Calculated properties

| Formula | Case | Method | Shortest center-to-ligand Co-O distance [Å] | Longest Co(center)–O(ligand) distance [Å] | ∠O–Co–O [deg] |
|---|---|---|---|---|---|
| gaseous Co(OAc) | name: (acetato)cobalt | ωB97X-D3(BJ) | 2.024 | 2.070 | 65 |